La-substituted wurtzite Al₀.₆₇Sc₀.₃₃N (8.33% cation-site substitution), (0001) film at -1% biaxial strain, one quasi-random Al28Sc16La4N48 cell
functional: DFT-LDA
remark: the same calculation in r2SCAN+rVV10 missed its lab check
ion-clamped dielectric constant perpendicular to c: 5.96
high-frequency dielectric constant parallel to the c axis: 6.10

Sc-substituted wurtzite AlN (41.7% cation-site substitution), stress-free, one quasi-random Al28Sc20N48 cell
functional: DFT-LDA
remark: the same calculation in r2SCAN+rVV10 missed its lab check
ion-clamped dielectric constant perpendicular to c: 5.58
high-frequency dielectric constant parallel to the c axis: 5.94

wurtzite GaN doped with 25% Sc on the cation sites, with the dopants aligned in continuous columns along the c axis, stress-free, Ga36Sc12N48 cell
functional: DFT-LDA
remark: the same calculation in r2SCAN+rVV10 missed its lab check
ion-clamped dielectric constant perpendicular to c: 6.06
high-frequency dielectric constant parallel to the c axis: 6.16

Lu-substituted wurtzite Al₀.₈₃Sc₀.₁₇N (8.33% cation-site substitution), stress-free, one quasi-random Al36Sc8Lu4N48 cell
functional: DFT-LDA
remark: the same calculation in r2SCAN+rVV10 missed its lab check
ion-clamped dielectric constant perpendicular to c: 5.17
high-frequency dielectric constant parallel to the c axis: 5.43

wurtzite GaN with La on 8.33% of the cation sites, (0001) film at 0% biaxial strain, one quasi-random Ga44La4N48 cell
functional: DFT (PBEsol)
remark: the same calculation in r2SCAN+rVV10 missed its lab check
ion-clamped dielectric constant perpendicular to c: 6.36
high-frequency dielectric constant parallel to the c axis: 6.51

wurtzite AlN co-doped with Ca (8.33% of cation sites) and Hf (8.33% of cation sites), (0001) film at +1% biaxial strain, one quasi-random Al40Ca4Hf4N48 cell
functional: r²SCAN+rVV10
remark: this method missed its lab check
ion-clamped dielectric constant perpendicular to c: 4.62
high-frequency dielectric constant parallel to the c axis: 4.84

wurtzite GaN co-doped with Li (4.17% of cation sites) and Nb (4.17% of cation sites), stress-free, one quasi-random Ga44Li2Nb2N48 cell
functional: r2SCAN meta-GGA
remark: the same calculation in r2SCAN+rVV10 missed its lab check
ion-clamped dielectric constant perpendicular to c: 5.56
high-frequency dielectric constant parallel to the c axis: 5.77

wurtzite AlN co-doped with Ca (16.7% of cation sites) and Ti (16.7% of cation sites), (0001) film at +1% biaxial strain, one quasi-random Al32Ca8Ti8N48 cell
functional: r²SCAN+rVV10
remark: this method missed its lab check
ion-clamped dielectric constant perpendicular to c: 5.19
high-frequency dielectric constant parallel to the c axis: 5.38